Simulation summary

Compound & Symmetry & System & Functional & Energy of formation [eV/atom] & measured \\
\hline
Cr2WMoO8 & C2 & - & DFT-r2SCAN & -2.1 & - \\
Ca6LuPt3 & P63mc, hexagonal & - & DFT-PBE & -0.7 & - \\
Li3CdGe & R3m & - & r2SCAN+rVV10 & -0.3 & - \\
LiCo6Ge2Si2P2 & P6/mmm, hexagonal & - & DFT-PBE & -0.5 & - \\
Cs2ZnCoO4 & I-4, tetragonal & - & DFT-r2SCAN & -1.5 & - \\
CuGaBr4 & P-42c, tetragonal & - & DFT-PBE & -0.7 & - \\
Sr2Ca2Mn3O9 & Imm2 & - & PBE+U & -2.5 & - \\
YbCoIn5 & P4/mmm, tetragonal & - & DFT-r2SCAN & -0.3 & - \\
CuNiF4 & P21/c & - & DFT-r2SCAN & -2.0 & - \\
BaY2PdO5 & P4/mbm, tetragonal & - & DFT-r2SCAN & -3.0 & - \\
Pd6Ge2P & P-62m, hexagonal & - & DFT-r2SCAN & -0.5 & - \\
TlVWO6 & Ima2 & - & DFT-r2SCAN & -2.2 & - \\
K2Hg3Te4 & Ibam, orthorhombic & - & r2SCAN+rVV10 & -0.6 & - \\
NiPtF6 & P-31c, trigonal & - & DFT-PBE & -1.5 & - \\
ordered Ga0.5Al0.5BO3 & P2/c, monoclinic & - & DFT-HSE06 & -2.5 & - \\
VOBr2 & Imm2, orthorhombic & - & r2SCAN+U+rVV10 & -1.5 & - \\
RaCdSnTe4 & I-4, tetragonal & - & r2SCAN+rVV10 & -0.8 & - \\
ScAl(OH)6 & Pc & - & r2SCAN+rVV10 & -2.0 & - \\
TlHgF3 & Pm-3m, cubic & - & r2SCAN+rVV10 & -1.7 & - \\
Na5LiSi2O7 & P1 & - & DFT-r2SCAN & -2.4 & - \\
LiHSO4 & P1 & - & r2SCAN+rVV10 & -1.6 & LiHSO4 (P21/c): formation enthalpy = -1143 kJ/mol \\
RaTiO3 & C2221, orthorhombic & - & DFT-r2SCAN & -3.3 & - \\
Ba2BiNbO6 & R3, rhombohedral & treated as non-magnetic & DFT-PBE & -2.5 & - \\
CaF2·5H2O & C2, monoclinic & - & r2SCAN+D3 & -1.6 & - \\
Mo3Sb & Pm-3n, cubic & - & DFT-r2SCAN & 0.1 & - \\
LiScAgSi2 & I-4m2, tetragonal & - & DFT-r2SCAN & -0.4 & - \\
hexagonal LiBH4 & P63mc, hexagonal & - & DFT-PBE & -0.3 & LiBH4 (Pnma): formation enthalpy = -190.8 kJ/mol (298 K) \\
Mg2BeN2 & P21/c, monoclinic & - & DFT-r2SCAN & -1.0 & - \\
NiRu3Rh2 & P-62m & - & DFT-PBEsol & 0.1 & - \\
Li3Ru5Si2 & R-3m & - & DFT-r2SCAN & -0.1 & - \\
CaGa2O4 & Fd-3m, cubic & treated as non-magnetic & DFT-r2SCAN & -2.4 & - \\
TiCo3Si2 & P6/mmm & - & DFT-PBE & -0.5 & - \\